Computed values

With RPBE//rev-vdW-DF2, we obtain for the reaction NCCN* → 2 CN* on Ru(10-15) an activation barrier from the adsorbed reactant of 0.13 eV.
With rev-vdW-DF2, we obtain for the elementary step MoHO2Cl* + * → MoO2Cl* + H* on Mo(110) (remark: this method missed its lab check; the barrier may be too low, as DFT didn't follow the whole path) an activation barrier from the adsorbed reactant of 0.44 eV.